PBE predicts that Y₃SiN₄Br (P-43m, no. 215) (under +3% shear between [110] and [001]) has a calculated band gap E_g of 1.86 eV. RPBE+U predicts that LiNbO3-type SnMnO₃ has a maximum spin magnetic moment on a single atom of 4.595 μ_B.